| Crystal | Symmetry | System | Functional | Remark | Result |
|---|---|---|---|---|---|
| 4H-carborundum | P6_3mc, hexagonal | C–P complex (C_Si–P_Si), on the quasi-cubic site of Si and the quasi-cubic site of Si, net spin 0 μB at charge +1 and 1 μB at charge 0 | r²SCAN + one-dimensional multiphonon theory with HSE06 coupling | one charge is never the lowest (negative U); from an extrapolated curve; other routes probably dominate; such values missed their lab check badly, and real capture can be far faster | electron capture cross section by direct multiphonon emission at 300 K for the defect in charge state +1 2.1e-18 cm² |
| a free-standing (001) film of 6 cation layers cut from polar orthorhombic (Pca21) ZrO2 | - | polar axis c, 1×2 cell, with 2 × (OH⁻ added on the positive face and H⁺ added on the negative face), doped with 1 Nb for Zr and 1 N for O per 53 Å² cell, dopants in the middle layers | r²SCAN+rVV10 | not checked against measurements | Nb solution energy with monoclinic NbON as source and monoclinic ZrO2 as sink 0.519 eV per Nb |
| bare (111)-oriented Ir | - | band of the umbrella of CH3 bonded to Ga (2 modes per cell) at the reacting site after the step GaMe3 → GaMe2* + Me*, 1.0 nm² cell | r²SCAN+rVV10 | not checked against measurements; the product may have lower forms | infrared intensity per cell for polarization perpendicular to the surface 6.1 km/mol |
| (-111)-oriented monoclinic ZrO2 after surface hydroxylation (4.5 × 10¹⁴ OH/cm² in bridging sites) | - | C atom (bonded to 3 H and C) of intact adsorbed BuSH, coverage 0.75 per nm² | r²SCAN ΔSCF on r²SCAN+rVV10 geometries | its lab check passed, but had no case like this; at best metastable, as a reacted form is lower; a bond of the surface opens | C 1s binding energy (referenced to the vacuum level of the adsorbate-free surface, calibrated to one measured line) 289.52 eV |
| vitreous GeSe2 | - | one CH4 molecule, at one cell's bottleneck, centred 1.84 Å from the nearest atom of the undisturbed glass, closest contact H to Se 2.52 Å, at the transition state | r²SCAN+rVV10 | a learned potential made the glass; the gas only turns or shifts at the saddle; the barrier is only a lower bound for its path; a lower path may be missing | ω_harm of the guest (13th highest mode, fixed host) 200 1/cm; ω_harm of the guest (14th highest mode, fixed host) 110 1/cm |
| Mo(110) (clean surface) | - | ordered monolayer of the thiol C7H8S (R-SH → RS* + ½ H2, R = benzyl), 3.58 molecules per nm², 1 per cell | BEEF-vdW on rev-vdW-DF2 geometries | not checked against measurements | reaction energy per molecule relative to the uncoated surface and gas-phase molecules (negative = favorable) -2.50 eV; work function Φ of the uncoated substrate 4.79 eV |
| Mg3CdTe4 | P-43m | B on Mg's site, an ordered alloy, with the pure elements as reservoirs | HSE | not checked against measurements | formation energy for E_F in the middle of the band gap 4.04 eV; defect charge state q (E_F at midgap) 1 e; E_f(q = +1, E_F = E_VBM) 2.66 eV; E_f(q = -1, E_F = E_VBM) 7.40 eV |
| α-cristobalite SiO2(101) with 4.9 single silanols per nm² | - | band of the bend of OH bonded to Si (the higher in wavenumber of 2 such; one mode per cell) at the reacting site before the step O-Ru(C5H5)* + H2O + H2O → O-Ru(OH)* + CpH + H2O (earlier: RuCp2 binds at O-H and loses Cp as CpH), 1.6 nm² cell | GGA-PBEsol | not checked against measurements; rough, from few k-points | IR intensity per cell summed over both in-plane directions 18 km/mol |
| aluminium arsenide | - | vacancy on the As sublattice, net spin 0 μB at charge +1 and 1 μB at charge 0 | r²SCAN | one charge is never the lowest (negative U) | generalised configuration coordinate offset ΔQ between the +1 and 0 charge states 4.74 amu^½ Å; largest single-atom relaxation between charge states +1 and 0 0.29 Å |
| V_O–2H complex near the interface of a-La2O3 on a-SiO2 | - | 6.0 Å into the amorphous SiO2 from interface 1 | HISS | one site in one model; not checked against measurements | E_b relative to 2 free H atoms (positive if bound), at fixed charge q = +1 4.87 eV; E_b relative to 2 free H atoms (positive if bound), at fixed charge q = 0 5.83 eV; binding energy against dissociation into 2 free H atoms (positive = bound), at E_F = E_V + E_g/2 of amorphous La2O3 5.83 eV; E_b relative to 2 free H atoms (positive if bound), E_F at the CBM of a-La2O3 5.83 eV |
| thermal ALD of NiAl on Al-terminated NiAl(100) from Ni(iPr-dad)2, then Al(CH3CH(CH2)CH3)3 | - | doses: 10 Pa for 2 s then 100 Pa for 10 s, with 5 s purges, iPr-dad: 1,4-diisopropyl-1,4-diazabutadiene | a mean-field microkinetic model on optB88-vdW//rev-vdW-DF2 (worse than guessing on published processes) | this model missed its lab check; the model has no sink for the precursor's carbon, so any that stays limits growth; the cycles deposit an excess of the co-reactant's metal, with solid C favoured; the co-reactant alone keeps depositing its own metal | net Al gain per ALD cycle at a substrate temperature of 200 °C 1.3 atoms/nm²; net Ni gain per ALD cycle at a substrate temperature of 200 °C 0.00 atoms/nm² |
| substitutional Cu replacing one Ti atom at a depth of 2.2 Å beneath the TiN(100) surface | - | - | rev-vdW-DF2 | - | vertical offset of Cu above the highest atoms of the clean substrate -1.90 Å; Cu offset from the lattice site 0.30 Å; Cu–N NN distance 2.09 Å; Cu–Ti NN distance 2.73 Å; atoms-in-molecules (AIM) charge of copper 0.66 e; maximal displacement magnitude among host atoms 0.18 Å |
| zinc monoxide | - | Li–Li complex (Li_Zn–Li_i), charge 0, Cs symmetry, local vibrational mode: the 3rd highest of 8, mostly of atoms other than the defect's Li and Li | r²SCAN | the structure may be metastable in r2SCAN; may lie within the host's longitudinal optical band | fraction of the mode's kinetic energy on one O atom 1.82 Å from the defect Li atom 0.25; fraction of the mode's kinetic energy on one O atom 1.81 Å from the defect Li atom 0.15; modal KE fraction on the defect Li with the larger d_min(Li–O) 0.05; E_kin(atom)/E_kin(mode) for the defect Li closer to its nearest O 0.04; kinetic energy distribution (KED) fraction for the more strongly contributing of 2 O atoms located 1.95 Å from the defect Li 0.04; proportion of the vibrational mode's kinetic energy carried by an O neighbour 1.95 Å away from the Li of the defect (lesser share of 2 such neighbours) 0.02 |
| the aqueous cleavage of the Si-O bond of Si(CH3)(OH)2-OSiH3 (a cluster model of a low-k organosilicate) by F⁻ | - | 4 further explicit waters, etchant at 1 mol/L, associative path | B3LYP-D4/C-PCM | this method missed its lab check | Gibbs energy change at 25 °C on going from the structure at the foot of the ωB97M-V barrier to the one at its top 75.2 kJ mol⁻¹ |
| bare InAs(110) | - | reaction ZnEt2 → ZnEt* + Et* (dissociative adsorption), 1.57 nm² cell | r²SCAN+rVV10 | not checked against measurements | reactant adsorption energy (negative if bound) -1.01 eV; E_rxn (product vs. separated reactants) -1.21 eV; best-site reaction energy, separated reactants to product (best of the sites found) -1.33 eV |
| hydroxylated monoclinic HfO2(-111), with 2.3 terminal OH and 2.3 bridging OH per nm² | - | reaction O-H* + O-Sn(NMe2)3* → (O)2Sn(NMe2)2* + HNMe2 (later ligand exchange; following O-H* + Sn(NMe2)4 → O-Sn(NMe2)3* + HNMe2; the grafted Sn is bonded to two O of the surface), 1.31 nm² cell | rev-vdW-DF2//r²SCAN+rVV10 | r2SCAN+rVV10 missed its lab check on barriers; other bonds change too | overall barrier height, largest energy difference between any state and a later, higher one, counting desorption 1.59 eV |
| Si_C near the SiO2/4H-SiC heterointerface, model 3 with both polar faces | - | 0.7 Å into the 4H-SiC from interface 1, the Si face, (0001), of 4H-SiC against SiO2, at a site bonded to 4 Si | HSE | one site in one model; a metastable level; this method missed its lab check | vertical transition level for charge +1 to 0 above the VBM of 4H-SiC 0.46 eV; structural relaxation energy after vertical charging, q = +1 to q = 0 0.46 eV; mass-weighted structural difference between the equilibrium geometries in charge states +1 and 0 1.2 amu^½ Å |
| a rearranged form of hydroxylated hexagonal La2O3(0001), with OH, after adsorbing 3.3 HCl per nm² | - | 1.20 nm² cell | r²SCAN+rVV10 | a rebuilt layer, which a real surface needn't reach; from a provisional projection | average O-La back-bond ICOHP before surface modification (bonds that stay intact, surface O that receives 1 added H) -3.77 eV |
| (2×1)-reconstructed Si(100) surface with each dimer atom capped by one F | - | surface Si atom (bonded to F and 3 Si, and to N of the adsorbate; 1.2 Å below the adsorbate-free surface's top heavy atom) beside intact adsorbed ZrCp(NMe2)3, coverage 0.85 per nm² | r²SCAN ΔSCF on r²SCAN+rVV10 geometries | its lab check passed, but had no case like this; at best metastable, as a reacted form is lower | Si 2p3/2 binding energy (referenced to the vacuum level of the adsorbate-free surface, calibrated to one measured line) 106.76 eV; XPS chemical shift of Si 2p3/2 from the substrate component 1.22 eV; Si 2p3/2 XPS shift due to initial-state effects, measured from the substrate's own peak 0.98 eV; core-hole screening contribution to the Si 2p3/2 BE shift relative to the substrate signal 0.24 eV |
| W | Pm-3n | interstitial I, most stable site, I next to 9 W, host W displaced off the lattice sites | r²SCAN | - | I vibrational energy ħω (lowest of three modes, frozen host lattice) 20 meV; ħω_2 of I in the frozen host (ω_1 ≤ ω_2 ≤ ω_3) 28 meV; highest vibrational mode energy ħω of I (host atoms fixed) 35 meV |
| clean (001)-oriented C54 TiSi2 surface | - | N atom (bonded to 2 C and W, and to Ti of the surface) of intact adsorbed W(NtBu)2(NMe2)2, coverage 0.64 per nm² | PBEsol ΔSCF on r²SCAN+rVV10 geometries | not checked against measurements; the thin slab distorts; the surface is metastable, as it has a lower form; partly dissociated, with a bond stretched by over 18%; a bond of the surface opens | core-level N 1s binding-energy shift (relative to N bonded to 2 C and W in gaseous W(NtBu)2(NMe2)2, after adding the adsorbate-free surface's work function) -1.49 eV |
| the reaction CH3OH* → CH3* + OH* on Ru(10-15) precovered with 1.2 dmbd per nm² | - | 1.69 nm² cell, dmbd: 2,3-dimethylbutadiene | rev-vdW-DF2 | this method missed its lab check on clean surfaces' barriers; the clean surface was searched harder than the layer; the clean surface's cell may differ in width | E_TS(covered) − E_TS(clean), both relative to the gas phase 0.17 eV |
| CH3CCH* → CH3CC* + H* on the Al-terminated Ni2Al3(10-11) surface | - | - | optB88-vdW//rev-vdW-DF2 | not checked against measurements | reaction energy for separately adsorbed reactants and products 0.46 eV |
| amorphous Si2N2O with 1.7 NH2, 3.4 OH and 3.4 NH per nm² | - | etch step (*NH)(*O)SiF2 + HF(g) → (*O)SiF3···*NH2 (HF adding across the Si-N back bond; once the site has reacted with 1 HF), at the Si that starts bonded to F at 1.58, F at 1.60, O at 1.62 and N at 1.68 Å, 1.18 nm² cell | transition-state theory on rev-vdW-DF2//r²SCAN+rVV10 | r2SCAN+rVV10 missed its lab check on barriers; a higher saddle may lie on the way; its edge-sharing tetrahedra may be unusually reactive; one patch of a glass that a learned potential made; one site of one small amorphous model; the surface is metastable, as it has a lower form | log10 of the rate constant in s⁻¹ for passage from the adsorbed state through the TS at 25 °C -10.1; log10 of the rate constant in s⁻¹ for passage from the adsorbed state through the TS at 250 °C -0.5; log10 of the rate constant in s⁻¹ for passage from the adsorbed state through the TS at 600 °C 4.6 |
| Cl_O defect in a-In-Ga-Zn-O with a cation ratio of In:Ga:Zn = 1:3:6 | - | at an O site originally bonded to Ga at 1.82 Å, Ga at 1.83 Å, Zn at 1.98 Å | HSE | a learned potential made the glass; not checked against measurements; one site in one model; one of its charges may have a lower form; the ion has left its site, so it's more like an interstitial near a neutral vacancy; includes a lasting rearrangement of the glass | (+/-) transition level below the conduction band -0.04 eV |
| silicon carbodiimide nitride | Aea2, orthorhombic | interstitial W | HSE | a lower state may be missing; the carriers may be the host's own; a charge may not be stable; this method missed its lab check | upper limit of the stable charge-state range 3 e; lowest stable charge state -3 e |
| Ge at a Σ = 13 (320)[001] symmetric tilt GB in face-centred cubic Cu | - | one solute atom per 0.69 nm² | r²SCAN | not checked against measurements | segregation energy to the free surface, referenced to a substitutional solute in bulk Cu, most favourable site on either fracture surface (negative favours segregation) -0.98 eV |
| initially unpassivated palladium (111) surface with bromine adsorbed to an areal density of 11.4 atoms/nm² | - | 0.79 nm² cell | rev-vdW-DF2//r²SCAN+rVV10 | a rebuilt layer, which a real surface needn't reach; its electronic state is in doubt; r2SCAN+rVV10 missed its lab check on level shifts; r2SCAN+rVV10's magnetism here may be an artefact | surface work function 5.66 eV; work function change relative to the unmodified surface 0.16 eV |
| a bilayer of WSiGeN4 (N-Si-N-W-N-Ge-N from the bottom) in AbBcBbA CbBaBbC stacking | - | sites lettered from the bottom, anions in capitals | HSE06-D3(BJ) on r²SCAN+rVV10 geometries | not checked against measurements | electrostatic potential difference (vacuum above minus vacuum below) -992.9 mV |
| ordered Hf0.5Zr0.5O2 | Pc, monoclinic | Al–Ga complex (Al_Hf–Ga_Hf), polar orthorhombic phase, Hf and Zr in alternate (001) planes, charge -2, atom: Ga with 6 O at 1.94 to 2.28 Å, part of the defect | r²SCAN | - | ground-state Bader charge of Ga 1.97 e |
| rutile TiO2 | P42/mnm | Co on Ti's site, net spin 1 μB at charge 0 and 2 μB at charge -1, in a metastable form at charge -1 | r²SCAN | the same atoms are lower as another defect; a lower electronic state was found; depends on the cell's size | generalised configuration coordinate offset ΔQ between the 0 and -1 charge states 2.07 amu^½ Å; largest single-atom relaxation between charge states 0 and -1 0.15 Å |
| RuH2 adsorbed on Al/Ru-terminated RuAl(110) | - | - | rev-vdW-DF2 | this method missed its lab check; some starts fell apart, so it may be short-lived | formation energy using bulk ruthenium and the gas-phase H2 molecule as references 0.82 eV |